Within MS-PBEl, ordered MgTe0.5Se0.5 (No. 123) (1 + 1 superlattice) (remark: doubtful) is found to have a hole conductivity effective mass (directional harmonic mean) of 0.367 m₀.
Within r²SCAN, In2GaPAs2 (No. 44) is found to have a hole conductivity effective mass (directional harmonic mean) of 0.092 m₀.
CsLiMgS2 (No. 12) was studied in DFT-LDA, where its hole conductivity effective mass (directional harmonic mean) equals 1.356 m₀.
rock-salt KCl (on the lattice of TlCl) was studied in DFT-LDA, where its hole conductivity effective mass (directional harmonic mean) equals 1.449 m₀.
Within PBEsol+D3(BJ), K5PS (No. 123) (remark: doubtful) is found to have a hole conductivity effective mass (directional harmonic mean) of 0.691 m₀.
Within r²SCAN+D3(BJ), LiZn2ScO4 (I-42m) is found to have a hole conductivity effective mass (directional harmonic mean) of 2.685 m₀.
Within r²SCAN+D3(BJ), Lu2Ge2O7 (No. 12) (remark: doubtful) is found to have a hole conductivity effective mass (directional harmonic mean) of 2.713 m₀.
FrRuCl2F4 (No. 2) was studied in r²SCAN (remark: not the ground state; doubtful), where its hole conductivity effective mass (directional harmonic mean) equals 2.187 m₀.
BeZn4SeTe4 (No. 44) was studied in vdW-DF3-opt2, where its hole conductivity effective mass (directional harmonic mean) equals 0.378 m₀.
Na2InGaTe4 (No. 121) was studied in GGA-PBEsol, where its hole conductivity effective mass (directional harmonic mean) equals 0.893 m₀, its elastic stiffness coefficient c11 equals 30.20 GPa, its elastic stiffness coefficient c12 equals 27.70 GPa, its elastic stiffness coefficient c13 equals 18.78 GPa and its elastic stiffness coefficient c33 equals 42.37 GPa.
Within r²SCAN, ScVO4 (No. 63) (remark: doubtful) is found to have a hole conductivity effective mass (directional harmonic mean) of 2.094 m₀.
PbAl2O4 (No. 182) was studied in GGA-PBEsol, where its hole conductivity effective mass (directional harmonic mean) equals 3.369 m₀.
Fr2TlInI3Br (No. 6) was studied in mTASK (remark: doubtful), where its hole conductivity effective mass (directional harmonic mean) equals 1.192 m₀.
CuBi2MnO6 (No. 12) was studied in HISS (remark: not the ground state), where its hole conductivity effective mass (directional harmonic mean) equals 1.047 m₀ and its maximum local spin moment equals 2.782 Bohr magnetons.
Within r²SCAN, Cs2Rb2CdP2 (No. 166) is found to have a hole conductivity effective mass (directional harmonic mean) of 1.408 m₀.
KSrP (No. 216) was studied in r²SCAN (remark: doubtful), where its hole conductivity effective mass (directional harmonic mean) equals 1.457 m₀.
RbCdIrBr5Cl (No. 1) was studied in TM (remark: doubtful), where its hole conductivity effective mass (directional harmonic mean) equals 2.417 m₀.
Within r²SCAN, Cs3KBeBi2 (No. 160) is found to have a hole conductivity effective mass (directional harmonic mean) of 1.752 m₀, a highest phonon frequency at q = 0 for the cell used in the calculation of 652.2 cm⁻¹ and a formation energy referenced to the R-3m phases of Cs4BeBi2 and K4BeBi2 of 14.32 meV per atom.
YInS2 (No. 194) was studied in GGA-PBEsol, where its hole conductivity effective mass (directional harmonic mean) equals 0.281 m₀, its GH equals 26.54 GPa, its VRH-averaged elastic modulus E equals 67.19 GPa, its elastic stiffness coefficient c11 equals 80.51 GPa and its elastic stiffness coefficient c12 equals 27.43 GPa.
Na3TaSe4 (No. 121) was studied in r²SCAN (remark: doubtful), where its hole conductivity effective mass (directional harmonic mean) equals 3.615 m₀.
Within r²SCAN, CsRbK2OI2 (No. 107) (remark: doubtful) is found to have a hole conductivity effective mass (directional harmonic mean) of 2.049 m₀.
MgBeZn4Se2Te4 (Cm) was studied in HSE (remark: doubtful), where its hole conductivity effective mass (directional harmonic mean) equals 0.321 m₀.
RbAuS2 (No. 127) was studied in r²SCAN+rVV10 (remark: doubtful), where its hole conductivity effective mass (directional harmonic mean) equals 0.991 m₀.
Within DFT-LDA, KIn4I5 (I4/m) is found to have a hole conductivity effective mass (directional harmonic mean) of 0.382 m₀.